Simulation summary

α-cristobalite SiO2(101) with 4.9 single silanols per nm², N atom (in C4H12NO3Si; bonded to 2 C and Si) of the adsorbed product of the step O-SiH2(NEt2)* + O3 → O-SiH2(NEtCHMe-OOOH)* (earlier: SiH2(NEt2)2 binds at O-H and loses NEt2 as HNEt2), coverage 0.61 per nm² by PBEsol ΔSCF on r²SCAN+rVV10 geometries (remark: its lab check passed, but had no case like this; the product may have lower forms) -> E_B(N 1s) (adsorbate-free surface E_vac = 0, calibrated to one experimental line) 404.55 eV